crystal	symmetry	case	functional	remark	result
PbTl2ICl3	Cm	-	SevenNet-0 (machine-learned potential)	-	volume 40 Å³ per atom
TlY2RbSe4	P-6m2	-	DFT-PBEsol	-	C13 26.11 GPa; C33 74.83 GPa; C44 24.73 GPa; Poisson's ratio (Voigt–Reuss–Hill average) 0.259; longitudinal acoustic velocity (polycrystalline average) 3.599 km s⁻¹; polycrystalline transverse sound velocity 2.052 km s⁻¹
K2RbNaOI2	I4mm	-	DFT-PBEsol	-	average electron effective mass 0.33 m₀
Sn4Rh4CaSr3	I4mm	-	DFT-HSE06	-	DOS near E_F (about ±0.4 eV) 0.499 states/eV per atom; mixing enthalpy with respect to P4/nmm SrRhSn and P4/nmm CaRhSn 1.979 meV/atom
Zr3Mg	I4/mmm	under biaxial strain of +1.5% in the (001) plane, other dimensions fixed	r2SCAN+D3(BJ)	doubtful: the average over energy may be far from the value at the Fermi level itself, and can even change the other way	DOS near E_F (about ±0.2 eV) 0.785 states/eV per atom
Cd2Ir	Fm-3m	-	N12	-	formation enthalpy 0.4 eV atom⁻¹
GaAcSrO4	I4mm	-	DFT-r2SCAN	-	low-frequency dielectric constant 22
NiIrCo3	Cm	-	DFT-r2SCAN	-	DOS near E_F (about ±0.4 eV) 0.871 states/eV per atom; electron spin polarization in an energy window around E_F -59.28 %; largest normal-mode wavenumber at the simulation cell's Brillouin-zone center 255.2 cm^-1; largest atomic spin magnetic moment 2.026 μ_B; mixing enthalpy with respect to I4/m Ir4Ni and I4/m Co4Ni 4.676 meV/atom
Al2B3N5	Imm2	biaxial ε_∥ = -1%, (001) plane	DFT-PBEsol	-	strain-induced change in total energy 2.643 meV/atom; half-trace of the in-plane stress tensor (compression negative) -5.457 GPa
Ba2TeSe2S	P1	-	HISS	doubtful: it includes the strain energy of another functional's geometry	mixing enthalpy with respect to P1 Ba2Se3S and P1 Ba2Te3S 3.751 meV/atom
ZrLiNaSe3	C2/m	biaxial ε_∥ = +0.8%, (001) plane	DFT-HSE06	-	cell parameter a 6.915 Å; length of lattice vector b 11.77 Å; unit-cell edge length c 7.037 Å; density ρ 4.374 g cm⁻³; mean distance to the closest neighbouring atom 2.741 Å; distance from selenium to the closest atom in its first coordination shell 2.692 Å
HfBaP2O8	P-3m1	biaxial ε_∥ = -1.5%, (0001) plane	DFT-r2SCAN	-	calculated E_g 5.2 eV
PdSrP	P63/mmc	-	HSE03+SOC	without LO-TO splitting	highest Γ-point phonon frequency 305 cm^-1
LiCa2PSe	P4/mmm	-3% biaxial strain in the (001) plane	DFT-HSE06	-	calculated minimum direct energy gap 2.082 eV
AlGa2CdLa	I-4m2	-	DFT-PBEsol	-	DOS near E_F (about ±0.2 eV) 0.439 states/eV per atom; Voigt–Reuss–Hill shear modulus 41.09 GPa; VRH-averaged elastic modulus E 104.5 GPa; C11 130.5 GPa; C12 37.81 GPa; C13 57.11 GPa
PbSiC	Imm2	-	DFT-r2SCAN	-	calculated E_g 0.0 eV